Computed values

Compound & Method & Breaking Ta-N bond distance at the TS [Å] & Imaginary frequency of the transition state (magnitude, rigid slab) [cm⁻¹] & Transition-state net Bader charge of the adsorbate [e] & ZPE correction to E$_{a}$,fwd [eV] \\
\hline
the reaction Ta((CH3)3CN)(N(CH3)2)3(NH2)* → Ta((CH3)3CN)(N(CH3)2)3* + NH2* on N-terminated ε-TaN(10-11) & rev-vdW-DF2 & 3.40 & 38 & -0.70 & -0.01 \\